Compound  Symmetry  System  Functional  Lattice parameter a [Å]  Cell length c [Å]  Calculated density [g/cm3]  Average nearest-neighbour interatomic distance [Å]  Minimum first-shell distance around Co [Å]  Maximum distance from Co to its first-shell neighbors [Å]
RhCo  R-3m  +2% uniaxial strain along [1-100]  DFT-PBEsol  2.639  12.44  10.89  2.565  2.565  2.639